Computed values

Crystal & Symmetry & Functional & Volume [Å³/atom] \\
\hline
ordered Cd$_{0.5}$Zn$_{0.5}$GeBi$_2$ & I$\bar{4}$ & optPBE-vdW & 35 \\
Al$_2$ScYN$_4$ & P4mm & r²SCAN & 11 \\
PbSn4Te5 & C2/m & GGA-PBEsol & 32 \\
HfRaO$_3$ & Pm$\bar{3}$m & OFR2 & 15 \\